Simulation summary

r²SCAN+rVV10 run on vacancy-compensated Mg-doped Pca2₁ Hf0.5Zr0.5O2, Mg on 3.12% of cation sites and vacancies on 1.56% of O sites, (001) film at +3% biaxial strain, one quasi-random Zr16Hf15MgO63 cell, uniform polarization reversal with the polar and spacer layers swapping roles (remark: this method missed its lab check; the path passes a structure below both polar states; real films switch at far lower fields) finished: intrinsic coercive field from the path's steepest slope (forward) = 38.4 MV/cm, intrinsic coercive field from the path's steepest slope (backward) = 25.3 MV/cm
r²SCAN on HSE06 geometries run on β-Si3N4, Os_Si defect, charge +1, spin 1/2, about Cs symmetry, nucleus: N with 2 Si at 1.73 to 1.75 Å and 1 Os at 1.88 Å, 1.88 Å from the atom with the most spin, mean of 2 alike (remark: in a test radical the isotropic part was over 25% off the all-electron value) finished: isotropic ¹⁴N hyperfine coupling a = 8.62 MHz, axial ¹⁴N hyperfine coupling b (A∥ = a + 2b) = 8.54 MHz
HSE run on alpha-Al2O3, Rh_i defect, charge +2, spin 1/2, about Ci symmetry, nucleus: Al with 6 O at 1.80 to 2.10 Å, 2.86 Å from the atom with the most spin, mean of 2 alike (remark: the isotropic part lacks core polarization) finished: principal ²⁷Al hyperfine value (smallest in size) = -1.60 MHz, principal ²⁷Al hyperfine value (middle in size) = -3.44 MHz, principal ²⁷Al hyperfine value (largest in size) = -3.76 MHz
rev-vdW-DF2 run on the reaction SiH2I2* → SiH2I* + I* on Si-terminated C54-TiSi2(111) precovered with 10.3 Cl per nm², 1.36 nm² cell (remark: this method missed its lab check on clean surfaces' barriers; the surface itself rearranges; the layer rearranges into a lower form than its reference; the layer has a lower arrangement that the search missed; the barrier may be too high, as the path starts above the reactants' lowest state; counts from the reactant's rearranged layer; the top may be too high, as its layer is in a higher form than the reactant's; may include a further rebuilding of the surface; no saddle was found on the path) finished: energy of the proposed path's top above the adsorbed reactant = 2.32 eV
DD-RSH-CAM + a hydrogenic model with r²SCAN's band mass run on tetragonal ordered Ga0.5Al0.5Sb [P-4m2], C_Sb defect, an ordered alloy (remark: spin-orbit coupling matters here, and is left out; this method missed its lab check) finished: transition level above valence band (0/-1) = 0.02 eV, transition level below conduction band (0/-1) = 1.14 eV
GGA-PBEsol run on diffusion of palladium in bulk rhodium (remark: the same calculation in r2SCAN missed its lab check) finished: migration barrier of the pair of substitutional Pd and a vacancy on Rh sites = 2.00 eV
harmonic transition-state theory on RPBE//rev-vdW-DF2 run on decomposition of surface-bound CH3CH2OH to surface-bound CH3CH2O and H on Ru(0001) with 9.8 coadsorbed O atoms per nm², 1.02 nm² cell (remark: any barrier to entering the layer is left out) finished: log10 of the reaction probability per collision from the gas (300 °C, if the layer doesn't block it) = -11.6
DD-RSH-CAM run on Aurivillius-phase Ta2Bi2SrO9 [Cmc2_1], Ca_Sr defect (remark: a further charge may be stable) finished: only stable charge = 0.00 e
harmonic transition-state theory on RPBE//rev-vdW-DF2 run on Al(CH3)2Cl* → Al(CH3)2* + Cl* on F-precovered, Al-terminated Al3Ti(110) (15.0 F/nm²), 1.4 nm² cell (remark: the surface itself rearranges; the layer rearranges into a higher form than its reference, and a lower one may exist; the layer has a lower arrangement that the search missed; may include a further rebuilding of the surface; only an estimate, as no saddle converged; may be too fast, as any rise to the separated fragments isn't counted) finished: log10 of the forward rate constant in s⁻¹ (200 °C) = 11.4, log10 of the forward rate constant in s⁻¹ (300 °C) = 11.6, log10 of the forward rate constant in s⁻¹ (400 °C) = 11.8
r²SCAN+rVV10 run on clean W(110) surface after uptake of 7.1 N atoms/nm², 0.85 nm² cell finished: number of broken back bonds in the cell = 0
r²SCAN on HSE06 geometries run on ordered Hf0.5Zr0.5O2 [Pc], Sc_Hf–Ta_Hf center, polar orthorhombic phase, Hf and Zr in alternate (001) planes, charge +1, spin 1/2, about C1 symmetry, nucleus: Hf with 7 O at 2.04 to 2.25 Å, 2.25 Å from the atom with the most spin (remark: the isotropic part lacks core polarization) finished: isotropic ¹⁷⁷Hf hyperfine coupling a = -15.0 MHz, axial ¹⁷⁷Hf hyperfine coupling b (A∥ = a + 2b) = -0.50 MHz
r²SCAN run on heavily Ta-doped ZnO (P6₃mc) at a doping level of 5.9×10²⁰ cm⁻³ (1.39% of Zn replaced), periodic array of neutral dopants, at the undoped r2SCAN lattice, site symmetry 3m, no spin-orbit coupling (remark: not checked against measurements; another form is close in energy, and other methods may prefer it; one dopant per cell can't show mixed charge states) finished: number of free electrons per dopant = 1